DFT results

[PET-OMat-S (machine-learned potential)] cubic Co4AlFe3 (space group Im-3m): VRH shear modulus G = 88.38 GPa, modulus of elasticity (Hill average) = 227.2 GPa, CoFe–CoAl mixing energy (Pm-3m endmembers as reference) = 7.360 meV per atom
[PET-OMat-S (machine-learned potential)] orthorhombic Cs3VCr2F12 (space group Amm2): VRH shear modulus G = 15.91 GPa, modulus of elasticity (Hill average) = 40.16 GPa, frequency of the highest optical mode at Γ in the computed cell = 584.4 cm⁻¹, CsVF4–CsCrF4 mixing energy (P-62m endmembers as reference) = 0.052 meV per atom, VRH Poisson's ratio = 0.262, vL (polycrystal) = 3.571 km/s
[PET-OMAD-S (machine-learned potential)] triclinic GeCSi4 (space group P-1): VRH shear modulus G = 67.07 GPa, modulus of elasticity (Hill average) = 167.1 GPa, frequency of the highest optical mode at Γ in the computed cell = 730.8 cm⁻¹, VRH Poisson's ratio = 0.245, hardness (Vickers, empirical estimate) = 10.13 GPa, vL (polycrystal) = 7.788 km/s
[GFN1-xTB (tight binding)] trigonal SnSi5C6 (space group P3m1): VRH shear modulus G = 123.8 GPa, modulus of elasticity (Hill average) = 308.1 GPa, c11 = 396.1 GPa, c12 = 127.3 GPa
[MACE-MPA-0+D3(BJ) (machine-learned potential)] monoclinic Li3Ga2AlO6 (space group C2/m): VRH shear modulus G = 100.2 GPa, modulus of elasticity (Hill average) = 247.7 GPa
[PBE+D3(BJ)] MgZn2Si3N6 (space group Cm): VRH shear modulus G = 90.68 GPa, modulus of elasticity (Hill average) = 231.3 GPa, frequency of the highest optical mode at Γ in the computed cell = 1023 cm⁻¹, ZnSiN2–MgSiN2 mixing energy (R3m endmembers as reference) = -9.170 meV per atom
[PET-OMAD-S+D3(BJ) (machine-learned potential)] orthorhombic In2AlAs2Sb (space group Imm2): VRH shear modulus G = 25.10 GPa, modulus of elasticity (Hill average) = 65.65 GPa, VRH Poisson's ratio = 0.308, hardness (Vickers, empirical estimate) = 3.790 GPa, vL (polycrystal) = 4.123 km/s, isotropic aggregate VS = 2.172 km/s
[revPBE] cubic ordered Si0.625Ge0.375 (space group P-43m): VRH shear modulus G = 56.52 GPa, modulus of elasticity (Hill average) = 135.5 GPa, ΔE_mix vs. Fd-3m Ge and Fd-3m Si = 27.33 meV per atom, VRH Poisson's ratio = 0.199, hardness (Vickers, empirical estimate) = 8.535 GPa, vL (polycrystal) = 6.671 km/s
[PET-OMat-S (machine-learned potential)] hexagonal RhCo (space group P-6m2): VRH shear modulus G = 107.6 GPa, modulus of elasticity (Hill average) = 257.5 GPa, c11 = 300.8 GPa, c12 = 64.35 GPa, c13 = 57.19 GPa, c33 = 312.9 GPa
[PET-OMat-S (machine-learned potential)] monoclinic Pt2NiPd2 (space group Cm): VRH shear modulus G = 55.86 GPa, modulus of elasticity (Hill average) = 152.8 GPa, frequency of the highest optical mode at Γ in the computed cell = 205.1 cm⁻¹, Pt2Ni3–Pt2Pd3 mixing energy (C2/m endmembers as reference) = 20.07 meV per atom, VRH Poisson's ratio = 0.368, vL (polycrystal) = 4.214 km/s
[PET-OMAD-S (machine-learned potential)] monoclinic ordered Sb2Se1.5Te1.5 (space group C2/m): VRH shear modulus G = 16.51 GPa, modulus of elasticity (Hill average) = 42.25 GPa, VRH Poisson's ratio = 0.280, vL (polycrystal) = 2.931 km/s, isotropic aggregate VS = 1.621 km/s, θD from the mean sound velocity = 174.5 K
[SevenNet-l3i5 (machine-learned potential)] Ga5AlN6 (space group Cm): VRH shear modulus G = 97.50 GPa, modulus of elasticity (Hill average) = 246.9 GPa, VRH Poisson's ratio = 0.266, hardness (Vickers, empirical estimate) = 14.72 GPa, vL (polycrystal) = 7.449 km/s, isotropic aggregate VS = 4.206 km/s
[MACE-MPA-0 (machine-learned potential)] Bi3AsAl4O12 (space group R3m): VRH shear modulus G = 36.18 GPa, modulus of elasticity (Hill average) = 97.92 GPa, c11 = 261.4 GPa, c12 = 95.23 GPa, c13 = 23.33 GPa, c33 = 214.9 GPa
[MACE-MPA-0 (machine-learned potential)] orthorhombic PtPdGeSi (space group Pmn21): VRH shear modulus G = 50.39 GPa, modulus of elasticity (Hill average) = 135.3 GPa
[PET-OMAD-S+D3(BJ) (machine-learned potential)] ScSbSeTe2 (space group R3m): VRH shear modulus G = 30.08 GPa, modulus of elasticity (Hill average) = 74.59 GPa, c11 = 83.73 GPa, c12 = 23.85 GPa, c13 = 33.18 GPa, c33 = 83.00 GPa
[PET-OMat-S (machine-learned potential)] orthorhombic ordered Sc0.6Ga0.4N (space group Immm): VRH shear modulus G = 92.83 GPa, modulus of elasticity (Hill average) = 240.1 GPa, VRH Poisson's ratio = 0.293, vL (polycrystal) = 7.765 km/s, isotropic aggregate VS = 4.201 km/s, θD from the mean sound velocity = 630.1 K
[PBEsol] rhombohedral Sc2InGaO6 (space group R3): VRH shear modulus G = 77.51 GPa, modulus of elasticity (Hill average) = 204.0 GPa, frequency of the highest optical mode at Γ in the computed cell = 636.9 cm⁻¹, ScInO3–ScGaO3 mixing energy (R-3 endmembers as reference) = 6.904 meV per atom, VRH Poisson's ratio = 0.316, vL (polycrystal) = 7.281 km/s
[SevenNet-l3i5 (machine-learned potential)] Al2Ga4PN5 (space group P1): VRH shear modulus G = 69.43 GPa, modulus of elasticity (Hill average) = 178.9 GPa, frequency of the highest optical mode at Γ in the computed cell = 646.7 cm⁻¹, Ga6PN5–Al6PN5 mixing energy (Cm endmembers as reference) = 5.446 meV per atom, VRH Poisson's ratio = 0.288, hardness (Vickers, empirical estimate) = 10.48 GPa
[GFN1-xTB (tight binding)] monoclinic In2Ga3AlP6 (space group Pm): VRH shear modulus G = 33.15 GPa, modulus of elasticity (Hill average) = 86.17 GPa, frequency of the highest optical mode at Γ in the computed cell = 394.4 cm⁻¹, VRH Poisson's ratio = 0.300, hardness (Vickers, empirical estimate) = 5.006 GPa, vL (polycrystal) = 5.466 km/s
[WC] AgInTe2 (space group I-42d): VRH shear modulus G = 13.22 GPa, modulus of elasticity (Hill average) = 36.04 GPa, c11 = 53.73 GPa, c12 = 37.51 GPa, c13 = 39.30 GPa, c33 = 56.20 GPa
[PET-OMat-S (machine-learned potential)] monoclinic PdNiSi2 (space group P21/m): VRH shear modulus G = 54.48 GPa, modulus of elasticity (Hill average) = 146.0 GPa
[PET-OMat-S (machine-learned potential)] TaNbAsP (space group Pc): VRH shear modulus G = 98.61 GPa, modulus of elasticity (Hill average) = 250.4 GPa, VRH Poisson's ratio = 0.270
[MACE-MPA-0 (machine-learned potential)] monoclinic Ga2B2N2SbAs (space group Pm): VRH shear modulus G = 37.54 GPa, modulus of elasticity (Hill average) = 98.04 GPa, frequency of the highest optical mode at Γ in the computed cell = 627.3 cm⁻¹, GaBNAs–GaBNSb mixing energy (Pmn21 endmembers as reference) = 11.97 meV per atom, VRH Poisson's ratio = 0.306, vL (polycrystal) = 4.894 km/s
[SevenNet-0+D3(BJ) (machine-learned potential)] monoclinic InSb3SeTe5 (space group Pm): VRH shear modulus G = 11.35 GPa, modulus of elasticity (Hill average) = 31.32 GPa, VRH Poisson's ratio = 0.379